DFT results

[scalar-relativistic r²SCAN] an isolated pair of neutral I and Os atoms, lowest electronic state found, relative to the separate atoms (remark: not checked against measurements): interatomic potential at 0.4 Å = 8614.4 eV, interatomic potential at 0.45 Å = 5980.5 eV, interatomic potential at 0.5 Å = 4298.5 eV, interatomic potential at 0.6 Å = 2383.0 eV, interatomic potential at 0.7 Å = 1373.4 eV, interatomic potential at 0.8 Å = 815.0 eV